First-principles data

Sr3C3Te (P-6m2); r2SCAN; hole mass (in the ab plane) 0.74 m_e; hole mass (along c) 0.68 m_e
PdAs2 (C2/c); r2SCAN; hole mass (along b) 0.25 m_e; hole mass (at 16° from the normal to the ab plane) 0.34 m_e; hole mass (at 16° from a) 1.2 m_e
BaSr3Mo4O12 (P4/nmm); r²SCAN+U; hole mass (in the ab plane) 1.0 m_e
NaTl2In3Br6 (C2/m); r²SCAN+rVV10; hole mass (at 3° from [10−1]) 0.45 m_e; hole mass (at 5° from [101]) 1.5 m_e; hole mass (along b) 4.5 m_e